Within PET-OMAD-S (machine-learned potential), the point defect V(Al)[0] (site 2 of 5) in ordered W0.5Mo0.5Al5 (P312) (supercell size: 36 atoms, reference: pure elements) is found to have a formation energy of 1.6 eV.
The point defect C(i)[0] in Nb6CN2 (P-3m1) (supercell size: 36 atoms, reference: pure elements) was studied in DFT-r2SCAN (remark: doubtful: it includes the strain energy of another functional's geometry), where its formation energy equals 0.0 eV.
The point defect Hf(Zr)[0] in ordered Hf0.6Zr0.4N (C2/m) (supercell size: 30 atoms, reference: pure elements) was studied in PET-MAD-S 1.6 (machine-learned potential), where its formation energy equals 0.2 eV.
The point defect V(Nb)[0] in TaNbO5 (Pm) (supercell size: 28 atoms, reference: pure elements) was studied in MACE-MPA-0+D3(BJ) (machine-learned potential) (remark: doubtful), where its formation energy equals 14.5 eV.
The point defect V(O)[0] (site 5 of 6) in ordered Hf0.25Zr0.75O2 (Pmm2) (supercell size: 24 atoms, reference: pure elements) was studied in MACE-MPA-0+D3(BJ) (machine-learned potential), where its formation energy equals 5.8 eV.
Within PET-OMat-S (machine-learned potential), the point defect V(W)[0] in ordered W0.5Mo0.5N (P6_3/mmc) (supercell size: 32 atoms, reference: pure elements) is found to have a formation energy of 0.2 eV.
Within SevenNet-l3i5 (machine-learned potential), the point defect V(N)[0] in TaMoCN (P3m1) (supercell size: 36 atoms, reference: pure elements) is found to have a formation energy of 1.5 eV.
Within PET-OMAD-S (machine-learned potential), the point defect V(C)[0] (site 1 of 3) in Hf8C5 (R-3m) (26-atom simulation cell, C-rich chemical potentials) is found to have a formation energy of 2.9 eV.
Within PBE+D3(BJ), the point defect Se(Te)[0] (site 2 of 2) in Pt3SSe3Te2 (P3m1) (supercell size: 36 atoms, reference: pure elements) is found to have a formation energy of -0.1 eV.
A neutral S vacancy (6-fold site) in BiScSTe2 (R3m) (30-atom cell, from the pure elements) was studied in PBE+D3(BJ), where its formation energy equals 4.1 eV.
The point defect V(Si)[0] (next to 2 Mo, 5 Si and 3 W) in ordered W0.5Mo0.5Si2 (Cmmm) (supercell size: 36 atoms, reference: pure elements) was studied in DFT-PBEsol, where its formation energy equals 3.1 eV.
Within RPBE, the point defect V(Hf)[0] in HfGeO4 (Cmmm) (-0.8% biaxial epitaxial strain on (010) (ordered-phase indexing), 24-atom simulation cell, elemental phases as reference) (remark: doubtful: it includes the strain energy of another functional's geometry) is found to have a formation energy of 14.1 eV.
Within DFT-r2SCAN, a neutral F interstitial in Ga7As3Sb4 (P1) (28-atom cell, from the pure elements) is found to have a formation energy of -2.2 eV.
A neutral O vacancy (site 4 of 4) in Mg2ZnO3 (P2/m) (48-atom cell, from the pure elements) was studied in BLYP, where its formation energy equals 5.6 eV.
The point defect V(P)[0] in ordered In0.5Al0.5P0.25As0.75 (R3m) (supercell size: 32 atoms, reference: pure elements) was studied in DFT (LDA), where its formation energy equals 3.1 eV.
The point defect V(F)[0] (site 3 of 3) in ordered Rb0.5K0.5AlF4 (Cmmm) (supercell size: 24 atoms, reference: pure elements) was studied in DFT-PBEsol, where its formation energy equals 6.5 eV.
Within DFT-PBE, the point defect V(Ta)[0] in TaPtS2Se2 (P-3m1) (supercell size: 24 atoms, reference: pure elements) (remark: doubtful: it includes the strain energy of another functional's geometry) is found to have a formation energy of 2.9 eV.
The point defect V(Rb)[0] (8-fold site) in Rb3TaO8 (I-42m) (supercell size: 24 atoms, reference: pure elements) was studied in DFT-PBE (remark: doubtful: it includes the strain energy of another functional's geometry), where its formation energy equals 3.5 eV.
Within PET-OMat-S (machine-learned potential), the point defect V(C)[0] in YbC6 (P6_3/mmc) (56-atom simulation cell, C-rich chemical potentials) is found to have a formation energy of 1.3 eV.
The point defect V(Se)[0] (site 6 of 6) in ordered W0.75Mo0.25S0.5Se1.5 (P3m1) (supercell size: 36 atoms, reference: pure elements) was studied in optB88-vdW (remark: doubtful: it includes the strain energy of another functional's geometry), where its formation energy equals 2.5 eV.
The point defect V(As)[0] (site 1 of 6) in In2GaAs3 (Cm) (supercell size: 36 atoms, reference: pure elements) was studied in DFT-PBE (remark: doubtful), where its formation energy equals 2.1 eV.
Within DFT-PBEsol, a neutral N vacancy in In3NPAs (P3m1) (24-atom cell, from the pure elements) is found to have a formation energy of 0.1 eV.
A neutral B interstitial in MoB4 (Immm) (25-atom cell, Mo-rich) was studied in DFT-r2SCAN (remark: doubtful: it includes the strain energy of another functional's geometry), where its formation energy equals 3.0 eV.
The point defect V(Mo)[0] in TaMoSSe3 (P3m1) (supercell size: 24 atoms, reference: pure elements) was studied in PET-OMAD-S (machine-learned potential) (remark: doubtful: it includes the strain energy of another functional's geometry), where its formation energy equals 5.1 eV.
The point defect Ti(i)[0] in ordered Zr0.25Ti0.75O2 (Pm) (supercell size: 24 atoms, reference: pure elements) was studied in DFT-r2SCAN, where its formation energy equals 0.3 eV.
Within SevenNet-l3i5 (machine-learned potential), the point defect F(i)[0] in ordered In0.5Ga1.5O3 (R3) (supercell size: 40 atoms, reference: pure elements) is found to have a formation energy of 1.0 eV.
Within SevenNet-0 (machine-learned potential), the point defect V(Al)[0] in ordered YSc0.5Al0.5N2 (R3m) (supercell size: 32 atoms, reference: pure elements) is found to have a formation energy of 6.3 eV.
Within rev-vdW-DF2, the point defect S(Mo)[0] (next to 5 S and 1 Se) in ordered W0.5Mo0.5S1.25Se0.75 (Pm) (supercell size: 24 atoms, reference: pure elements) (remark: doubtful: it includes the strain energy of another functional's geometry) is found to have a formation energy of 5.7 eV.
Within SevenNet-l3i5 (machine-learned potential), the point defect V(Ag)[0] (next to 6 Ag, 3 Al and 3 Co) in CoAg2Al3 (P3m1) (supercell size: 24 atoms, reference: pure elements) is found to have a formation energy of 0.6 eV.
Within PET-OMat-S (machine-learned potential), the point defect V(Ta)[0] in TiTaAl2 (Pmmm) (supercell size: 32 atoms, reference: pure elements) is found to have a formation energy of 1.6 eV.
A neutral Hf vacancy in HfNBr (Pmmn) (24-atom cell, from the pure elements) was studied in SevenNet-l3i5 (machine-learned potential) (remark: doubtful: it includes the strain energy of another functional's geometry), where its formation energy equals 10.5 eV.
Within DFT-r2SCAN, the point defect Se(Hg)[0] in ordered Cd0.5Hg0.5S0.5Se0.5 (P3m1) (supercell size: 36 atoms, reference: pure elements) is found to have a formation energy of 1.9 eV.